Formula	Symmetry	Case	Functional	Remark	Result
HfH(cyclo[CCHCHCHCH])CpCl adsorbed on Hf/N-terminated HfN(100)	-	-	rev-vdW-DF2	this method missed its lab check	E<sub>form</sub> using solid Hf and CH<sub>4</sub>, HCl and H<sub>2</sub> gases as references 5.08 eV
a Ga vacancy near the interface of pseudomorphic Al0.5Ga0.5N on GaN(0001)	-	4.2 Å into the GaN from interface 2, the N face, (000-1), of GaN against Al0.5Ga0.5N, at a site bonded to 4 N	HISS	one site in one model; the same calculation in HSE06 missed its lab check	U_eff = E(q+1) + E(q−1) − 2E(q) at q = -1 0.47 eV; U_eff = E(q+1) + E(q−1) − 2E(q) at q = -2 0.43 eV
adsorbate-free Ta(110)	-	reacted SiMe3Cl (split into C3H9Si (on Ta) and Cl (on Ta)), adsorbate coverage of 0.81 per nm²	r²SCAN on r²SCAN+rVV10 geometries	other products may be lower	electron work function (EWF) with adsorbate 4.03 eV
Ag at the Ir(111)/β-Si<sub>3</sub>N<sub>4</sub>(0001) coincidence interface	-	areal solute density 1/1.60 nm⁻², commensurate 25:3 surface cells, θ = 30°, ε(Si<sub>3</sub>N<sub>4</sub>) = 3.2%, 3.2%	DFT (r2SCAN)	not checked against measurements; an idealized interface, with no sites tried inside the Si3N4; the fracture surfaces are metastable; includes a transfer of charge that parted faces wouldn't have	E<sub>seg</sub>^FS, solute from a bulk substitutional site in Ir to the Si<sub>3</sub>N<sub>4</sub> fracture surface (negative = binding) -0.93 eV
luzonite Ga<sub>0.75</sub>Al<sub>0.25</sub>As	P-43m	substitutional Ta impurity at the Ga site, alloy with ordered site occupancies	hybrid DFT (HSE06)	-	Ta–As nearest-neighbour bond length for charge +2 2.49 angstrom; displacement of Ta from the lattice site in charge state +2 0.02 angstrom; Ta–As nearest-neighbour bond length for charge +1 2.50 angstrom; displacement of Ta from the lattice site in charge state +1 0.02 angstrom; Ta–As nearest-neighbour bond length for charge 0 2.52 angstrom; displacement of Ta from the lattice site in charge state 0 0.01 angstrom
C-type O<sub>3</sub>Y<sub>2</sub>	-	Hf–vacancy complex (Hf<sub>Y</sub>–Vac<sub>O</sub>), charge 0, spin 1/2, on the Y site with 6 O at a mean 2.28 Å, about C1 symmetry, nucleus: O with 4 Y at 2.24 to 2.31 Å, 4.46 Å from the atom with the most spin	hybrid DFT (HSE06)	-	¹⁷O isotropic hyperfine coupling constant -7.43 MHz; anisotropic ¹⁷O hyperfine coupling constant b (A∥ = a + 2b) -1.83 MHz; nuclear quadrupole coupling constant of ¹⁷O -0.77 MHz; η 0.63; N↑ − N↓ in the atom's Voronoi cell 0.037 electrons; s-projected spin magnetization within the atom's PAW sphere 0.001 electrons
interstitial H in amorphous In-W-O with an In/W atomic ratio of 14/1	-	-	HISS	a learned potential made the glass; not checked against measurements	σ(E<sub>m</sub>,min) over sites, proton hop to another O, q = +1 0.28 eV
germanium-doped Hf<sub>0.75</sub>Zr<sub>0.25</sub>O<sub>2</sub> in the polar Pca2_1 phase, Ge on 3.12% of cation sites	-	zero pressure, single Hf<sub>23</sub>Zr<sub>8</sub>GeO<sub>64</sub> SQS realization, uniform (no nucleation or domain walls) switching through the tetragonal phase	DFT (LDA)	the same calculation in r2SCAN+rVV10 missed its lab check; real films switch at far lower fields	forward intrinsic coercive field (maximum-slope estimate from the switching path) 13.6 MV/cm; theoretical intrinsic coercivity from the steepest slope of the polarization-reversal path, backward 13.2 MV/cm
amorphous 1:3:2 indium-gallium-zinc oxide	-	Zn atom (bonded to 4 O; 2.32 Å from the defect) at interstitial H (charge -1; as H on metal; nearest metals Ga at 1.6 Å, Zn at 2.3 Å, Zn at 2.4 Å, Ga at 2.7 Å and Zn at 3.1 Å)	LAK on r²SCAN geometries	such values missed their lab check; a learned potential made the glass; usually not the lowest form at this charge	⁶⁷Zn quadrupolar coupling constant C_Q 32.7 MHz
SiMe3(NMe2) adsorbed on α-cristobalite SiO2(101) with 4.9 OCH3 per nm²	-	adsorbed without dissociation, 0.61/nm²	r²SCAN+rVV10	at best metastable, as a reacted form is lower in r2SCAN+rVV10	d<sub>min</sub>(C_ads···H_surf), nonbonded 2.56 angstrom; largest C-H bond length change upon adsorption 0.013 angstrom
amorphous HfAl2O5	-	one triplet O2 molecule	rev-vdW-DF2 on r²SCAN+rVV10 geometries	not checked against measurements; a learned potential made the glass; the search can miss sites where the gas takes an electron or reacts; in some cells the gas is partly an ion, which semilocal DFT favours, or some of the gas's spin passes to the glass	incorporation energy at the lowest-energy site (relative to the isolated gas species, negative if bound, median of 5 supercells) 0.75 eV
added Zr atom in a-SiCN:H (H content 39 at.%)	-	E<sub>F</sub> − E<sub>VBM</sub> = E<sub>g</sub>/2	r²SCAN+rVV10 on r²SCAN geometries	not checked against measurements; the glass is a bond-switching model; no lower charge was tried	most stable charge state 0.00 e
the gas-phase protolysis Cu(dmap)2 + HI → Cu(dmap)I + Hdmap	-	Hdmap: 1-dimethylamino-2-propanol, dmap: 1-dimethylamino-2-propoxide	ωB97X-D3(BJ)	-	length of the newly formed Cu–I bond in the first product 2.44 angstrom; Mayer bond order of the first product's new copper–iodine bond 1.02; Hirshfeld stockholder charge on the first product's copper atom 0.52 e; newly formed H–O bond distance in product 2 0.97 angstrom; Mayer bond index for the H-O bond formed in the second product 0.96
amorphous InZnO_x (In/Zn = 1/3)	-	sample 6, generated by quenching, no defect introduced	r²SCAN ΔSCF	such values missed their lab check; a learned potential made the glass	offset of the average oxygen 1s minus indium 3d binding-energy difference from the crystalline In<sub>2</sub>O<sub>3</sub> value -0.10 eV; offset of the average oxygen 1s minus zinc 2p binding-energy difference from the crystalline ZnO value -0.47 eV
zinc blende SeZn	-	substitutional K impurity at the Zn site	DD-RSH-CAM	a charge may not be stable; this method missed its lab check on levels	zero-phonon transition energy for electron capture by the q = 0 defect 2.14 eV; reorganisation energy λ for electron capture by a centre of charge 0 0.54 eV; ⟨ħω⟩ (e⁻ capture, initial q = 0) 20 meV; classical ΔE<sub>b</sub> for nonradiative electron capture at charge 0 1.19 eV; PL band maximum ħω_max for radiative capture of a CBM electron in charge state 0 1.60 eV; 300 K emission peak width (FWHM) for capture of a CBM electron by the 0 charge state 0.40 eV
amorphous 3:2:1 indium-gallium-zinc oxide	-	In atom (bonded to 5 O; to 4 O without the defect; 3.50 Å from the defect) at interstitial H (charge -1; as H on metal; nearest metals In at 1.8 Å, Zn at 2.1 Å, Ga at 2.7 Å, Zn at 3.1 Å and Ga at 3.5 Å)	DFT (r2SCAN)	such values missed their lab check, which had only other elements; a learned potential made the glass; usually not the lowest form at this charge	quadrupole coupling constant C_Q of ¹¹⁵In -377 MHz; quadrupole asymmetry parameter η 0.33